Simulation summary

Calculations on MnHf3Se7 (C2/m) with r²SCAN+rVV10 yield an elongation of the Wulff shape of 1.04, a degree of flatness of the equilibrium particle shape of 2.27, a fraction of the Wulff shape covered by the predominant {hkl} family of 44 %, an area-averaged γ of the equilibrium crystal shape (ECS) of 0.50 J/m², a formation energy ΔE$_f$ for a 5 nm crystallite of -1.310 eV atom⁻¹ and an equilibrium morphology sphericity of 0.81.
With DFT (r2SCAN), we obtain for triclinic CaSi$_2$O$_5$ an elongation of the Wulff shape of 1.06, a degree of flatness of the equilibrium particle shape of 1.1, a fraction of the Wulff shape covered by the predominant {hkl} family of 22 %, an area-averaged γ of the equilibrium crystal shape (ECS) of 1.14 J/m², a formation energy ΔE$_f$ for a 5 nm crystallite of -3.022 eV atom⁻¹ and an equilibrium morphology sphericity of 0.91.
With r²SCAN+rVV10, we obtain for orthorhombic Cs$_3$BiSe$_4$ (P2$_1$2$_1$2$_1$) an elongation of the Wulff shape of 1.05, a degree of flatness of the equilibrium particle shape of 1.05, a fraction of the Wulff shape covered by the predominant {hkl} family of 35 %, an area-averaged γ of the equilibrium crystal shape (ECS) of 0.26 J/m², a formation energy ΔE$_f$ for a 5 nm crystallite of -0.928 eV atom⁻¹ and an equilibrium morphology sphericity of 0.94.
Calculations on La5Bi2O12 (C2/m) with r²SCAN+rVV10 yield an elongation of the Wulff shape of 1.2, a degree of flatness of the equilibrium particle shape of 1.13, a fraction of the Wulff shape covered by the predominant {hkl} family of 23 %, an area-averaged γ of the equilibrium crystal shape (ECS) of 0.78 J/m², a formation energy ΔE$_f$ for a 5 nm crystallite of -2.741 eV atom⁻¹ and an equilibrium morphology sphericity of 0.93.
Calculations on orthorhombic Fe$_3$B (Pnma) with DFT (r2SCAN) yield an elongation of the Wulff shape of 1.02, a degree of flatness of the equilibrium particle shape of 1.02, an area-averaged γ of the equilibrium crystal shape (ECS) of 2.68 J/m², a formation energy ΔE$_f$ for a 5 nm crystallite of 0.046 eV atom⁻¹ and an equilibrium morphology sphericity of 0.97.
With DFT (r2SCAN), we obtain for β-Ta (P4$_2$/mnm) an elongation of the Wulff shape of 1, a degree of flatness of the equilibrium particle shape of 1.02, a fraction of the Wulff shape covered by the predominant {hkl} family of 27 %, an area-averaged γ of the equilibrium crystal shape (ECS) of 2.80 J/m², a formation energy ΔE$_f$ for a 5 nm crystallite of 0.387 eV atom⁻¹ and an equilibrium morphology sphericity of 0.97. Experiment gives Ta (Im-3m) a mean surface energy of 2.5 J/m² (solid at melting point).
Calculations on monoclinic Hf$_5$N$_2$ (C2/c) with DFT (r2SCAN) yield an elongation of the Wulff shape of 1.1, a degree of flatness of the equilibrium particle shape of 1.02, a fraction of the Wulff shape covered by the predominant {hkl} family of 27 %, an area-averaged γ of the equilibrium crystal shape (ECS) of 2.13 J/m², a formation energy ΔE$_f$ for a 5 nm crystallite of -0.880 eV atom⁻¹ and an equilibrium morphology sphericity of 0.94.
With DFT (r2SCAN), we obtain for monoclinic ZrO$_2$ (P2$_1$/c) an elongation of the Wulff shape of 1.05, a degree of flatness of the equilibrium particle shape of 1.12, a fraction of the Wulff shape covered by the predominant {hkl} family of 47 %, an area-averaged γ of the equilibrium crystal shape (ECS) of 1.29 J/m², a formation energy ΔE$_f$ for a 5 nm crystallite of -3.614 eV atom⁻¹ and an equilibrium morphology sphericity of 0.89. In the lab, it shows a mean surface energy of 2.9 J/m² (monoclinic, surface enthalpy, hydrated surface, averaged over facets, calorimetry on nanoparticles).
With DFT (r2SCAN), we obtain for rhombohedral Cu$_3$RuO$_6$ (R$\bar{3}$) an elongation of the Wulff shape of 1.06, a degree of flatness of the equilibrium particle shape of 1, a fraction of the Wulff shape covered by the predominant {hkl} family of 55 %, an area-averaged γ of the equilibrium crystal shape (ECS) of 0.80 J/m², a formation energy ΔE$_f$ for a 5 nm crystallite of -0.694 eV atom⁻¹ and an equilibrium morphology sphericity of 0.92.
Calculations on orthorhombic Sc$_7$SiS$_5$ (Cmcm) with DFT (r2SCAN) yield an elongation of the Wulff shape of 1.18, a degree of flatness of the equilibrium particle shape of 1.05, a fraction of the Wulff shape covered by the predominant {hkl} family of 55 %, an area-averaged γ of the equilibrium crystal shape (ECS) of 0.92 J/m², a formation energy ΔE$_f$ for a 5 nm crystallite of -1.640 eV atom⁻¹ and an equilibrium morphology sphericity of 0.88.
Calculations on trigonal AgMnTeO$_6$ (P$\bar{3}$1c) with DFT (r2SCAN) yield an elongation of the Wulff shape of 1, a degree of flatness of the equilibrium particle shape of 1.7, an area-averaged γ of the equilibrium crystal shape (ECS) of 0.77 J/m², a formation energy ΔE$_f$ for a 5 nm crystallite of -1.076 eV atom⁻¹ and a contribution of {0001} to the surface area of the equilibrium crystal shape (ECS) of 19 %.
Calculations on α-AgVO3 (C2/c) with r²SCAN+rVV10 (remark: with most of the surface rearranged) yield an elongation of the Wulff shape of 1.25, a degree of flatness of the equilibrium particle shape of 1.13, a fraction of the Wulff shape covered by the predominant {hkl} family of 26 %, an area-averaged γ of the equilibrium crystal shape (ECS) of 0.59 J/m², a formation energy ΔE$_f$ for a 5 nm crystallite of -1.794 eV atom⁻¹ and an equilibrium morphology sphericity of 0.92.
With DFT (r2SCAN), we obtain for Hf5TiN5 (C2/m) an elongation of the Wulff shape of 1.01, a degree of flatness of the equilibrium particle shape of 1.03, a fraction of the Wulff shape covered by the predominant {hkl} family of 33 %, an area-averaged γ of the equilibrium crystal shape (ECS) of 1.68 J/m², a formation energy ΔE$_f$ for a 5 nm crystallite of -1.533 eV atom⁻¹ and an equilibrium morphology sphericity of 0.82.
Calculations on monoclinic Li$_2$CoN (P2$_1$/c) with DFT (r2SCAN) yield an elongation of the Wulff shape of 1.47, a degree of flatness of the equilibrium particle shape of 1.4, a fraction of the Wulff shape covered by the predominant {hkl} family of 33 %, an area-averaged γ of the equilibrium crystal shape (ECS) of 0.98 J/m², a formation energy ΔE$_f$ for a 5 nm crystallite of -0.281 eV atom⁻¹ and an equilibrium morphology sphericity of 0.88.
Calculations on monoclinic RbHf$_3$TiN$_5$ (P2$_1$/m) with DFT (r2SCAN) yield an elongation of the Wulff shape of 1.17 and a formation energy ΔE$_f$ for a 5 nm crystallite of -1.562 eV atom⁻¹.
With r²SCAN+rVV10, we obtain for monoclinic Sc$_7$C$_5$ (C2/m) (remark: with most of the surface rearranged) an elongation of the Wulff shape of 1.16, a degree of flatness of the equilibrium particle shape of 1.29, a fraction of the Wulff shape covered by the predominant {hkl} family of 31 %, an area-averaged γ of the equilibrium crystal shape (ECS) of 1.41 J/m², a formation energy ΔE$_f$ for a 5 nm crystallite of -0.405 eV atom⁻¹ and an equilibrium morphology sphericity of 0.89.